Calculated properties

formula  space group  system  theory  remark  result
SnGeSi  #156  As substituting for Ge (next to 1 Ge and 3 Sn), 1 in 8  GGA-PBE  doubtful  density of states within about 0.4 eV of the Fermi energy 0.150 states/eV per atom
A15 V3Si  #223  Zn substituting for Si, 25% Zn  r²SCAN  doubtful  density of states within about 0.4 eV of the Fermi energy 1.186 states/eV per atom
W6C5  C2/m  -  r²SCAN  -  density of states within about 0.4 eV of the Fermi energy 0.322 states/eV per atom
TaMoS4  #187  Nb substituting for Ta, 1 in 4  GGA-PBE  -  density of states within about 0.4 eV of the Fermi energy 0.334 states/eV per atom
LaAl2Ge2  #164  -  LAK  -  density of states within about 0.4 eV of the Fermi energy 0.339 states/eV per atom
C15 YIr2  #227  neutral vacant Y site, 24-atom cell  GGA-PBE  -  density of states within about 0.4 eV of the Fermi energy 0.750 states/eV per atom
NbW2S4Se2  Cm  I substituting for S (site 3 of 4), 1 in 12  r²SCAN  -  density of states within about 0.4 eV of the Fermi energy 0.217 states/eV per atom
PtGa2  I4/mmm  Ge substituting for Ga, under -0.8% of biaxial strain in the (001) plane, 1 in 16  GGA-PBE  -  density of states within about 0.4 eV of the Fermi energy 0.404 states/eV per atom
IrCo3  #187  -  GGA-PBEsol  -  density of states within about 0.4 eV of the Fermi energy 1.166 states/eV per atom; degree of spin polarisation around EF -15.91 %; maximum spin magnetic moment on a single atom 1.666 Bohr magnetons
HfTiV2O8  Immm  -  r²SCAN  -  density of states within about 0.4 eV of the Fermi energy 0.252 states/eV per atom; degree of spin polarisation around EF 99.05 %; maximum spin magnetic moment on a single atom 1.020 Bohr magnetons
PtAgCuZn  #25  neutral vacant Zn site, 32-atom cell  r²SCAN  -  density of states within about 0.4 eV of the Fermi energy 0.321 states/eV per atom
A15 Nb3Al  -  -  GGA-PBEsol  -  density of states within about 0.4 eV of the Fermi energy 1.282 states/eV per atom
CoNiSi4  #59  neutral vacant Co site, 24-atom cell  DFT-LDA  -  density of states within about 0.4 eV of the Fermi energy 0.237 states/eV per atom
RuNi  R-3m  neutral Ni vacancy, 32-atom cell  GGA-PBE  -  density of states within about 0.4 eV of the Fermi energy 1.387 states/eV per atom
IrPt  #166  neutral vacant Pt site, 32-atom cell  r²SCAN  -  density of states within about 0.4 eV of the Fermi energy 1.228 states/eV per atom
Ta5NbC6  #47  Mo substituting for Ta (site 3 of 3), 10% Mo  vdW-DF2  -  density of states within about 0.4 eV of the Fermi energy 0.365 states/eV per atom
LiSnTeSe  #160  Br substituting for Se, 25% Br  GGA-PBEsol  -  density of states within about 0.4 eV of the Fermi energy 0.354 states/eV per atom
TaV2Co6Ni3  #166  -  LAK  doubtful  density of states within about 0.4 eV of the Fermi energy 0.576 states/eV per atom; degree of spin polarisation around EF -39.42 %; maximum spin magnetic moment on a single atom 1.393 Bohr magnetons
Zr2Hf2C3N  #139  -  WC  -  density of states within about 0.4 eV of the Fermi energy 0.192 states/eV per atom
MnB2  #191  Cr substituting for Mn, 1 in 8  revTPSS  -  density of states within about 0.4 eV of the Fermi energy 0.250 states/eV per atom; degree of spin polarisation around EF -13.54 %; total spin magnetic moment of the cell 0.350 Bohr magnetons; maximum spin magnetic moment on a single atom 2.356 Bohr magnetons
geversite (PtSb2)  -  Si substituting for Sb, 1 in 32  GGA-PBE  -  density of states within about 0.4 eV of the Fermi energy 0.214 states/eV per atom
Si2GeSn  #160  -  GGA-PBEsol  -  density of states within about 0.4 eV of the Fermi energy 0.085 states/eV per atom
CdI2-type PtSe2  -  neutral native Se interstitial, 27-atom cell  PBE+D3(BJ)  -  density of states within about 0.4 eV of the Fermi energy 0.383 states/eV per atom
YAlSi  Cmcm  -  DFT-LDA  -  density of states within about 0.4 eV of the Fermi energy 0.305 states/eV per atom